DFT results

formula  symmetry  case  functional  remark  work function [eV]  experiment
Rb2PtTe2 (rubidium platinum telluride)  Immm, #71  (100) facet, film 8.0 angstroms in thickness  r²SCAN  -  3.34  -
Ca3Ga4Al2  C2/m  (010) surface, 4.4 Å film  HSE06  -  2.64  -
palladium(311) surface  Fm-3m, #225  film 5.8 angstroms in thickness  r2SCAN+SOC  -  4.91  Pd (fcc (A1), Fm-3m): work function = 4.99 eV
W4MoSi10 (tungsten molybdenum silicide)  C2/m, #12  (100) facet, film 8.3 angstroms in thickness  SCAN+rVV10  -  4.58  -
MgPd8 intermetallic  I4/mmm, #139  (100) facet, film 8.2 angstroms in thickness  PBEsol  -  4.78  -
Ag2I4Te(100) surface  I4/m, #87  film 4.0 angstroms in thickness  LDA  -  5.88  -
Nb3ReSe8 (niobium rhenium selenide)  -  W(Nb) (site 3 of 3) in a sheet, 1 out of 9  r²SCAN  doubtful  5.47  -
LiRhSe2 (lithium rhodium selenide)  P-3m1, #164  (10-10) facet, film 16.3 angstroms in thickness  PBEsol  -  5.17  -
Bi2CSc2Ti2  -  (001) thin film, thickness ≈ 15 Å, indices referred to the ordered cell, Lu substituted for the outermost Sc  r²SCAN  -  2.85  -
WCrB (tungsten chromium boride)  Immm, #71  (100) facet, film 6.1 angstroms in thickness  TASK  -  3.84  -
kotulskite (palladium monotelluride)  P63/mmc, #194  (10-10) facet, film 10.8 angstroms in thickness  SOGGA  -  4.68  -
Ag3Cu  P4/mmm  (110) surface, 8.0 Å film  WC  -  4.14  -
Ca5RhPd4 intermetallic  P4/mmm, #123  (101) facet, film 10.3 angstroms in thickness  r2SCAN+rVV10  -  2.88  -
Cu2VS4 (copper vanadium sulfide)  P-42m, #111  ultrathin sheet, 2 monolayers  r2SCAN+D3(BJ)  -  6.13  -
Ti3Rh intermetallic  Cmcm, #63  (001) facet, film 4.4 angstroms in thickness  r²SCAN  -  4.03  -
IrSb2 (iridium antimonide)  P21/c, #14  (010) facet, film 9.8 angstroms in thickness  SCAN+rVV10  -  4.87  -
cobalt(II) selenide  R-3m, #166  ultrathin sheet, 2 monolayers  rMS-RPBEl  -  4.26  -
WO2  Fm-3m  (110) surface, 5.2 Å film  PBEsol  -  4.13  WO2 (P21/c): work function = 4.95 eV
Y5Te (yttrium telluride)  P4/mmm, #123  (110) facet, film 8.0 angstroms in thickness  N12  -  2.80  -
Co2Pt  -  (110) film, about 7 Å thick ({100} on the underlying cubic axes), with Ni for the outermost Co  r²SCAN  -  4.98  -
IrNi4  -  (100) film, about 8 Å thick ({310} on the underlying cubic axes), with Fe for the outermost Ni  PBEsol  -  4.59  -
PdCu2Sn2  P-6m2  (11-20) surface, 6.6 Å film  optB88-vdW  -  4.56  -
IrPt2 intermetallic  -  (10-10) thin film, ~12 Å thick ({211} of the parent cubic lattice)  PBEsol  -  5.59  -
YTe2 (yttrium telluride)  -  (100) thin film, t ≈ 11 Å, outermost Te atoms replaced with S  HSEsol  -  6.16  -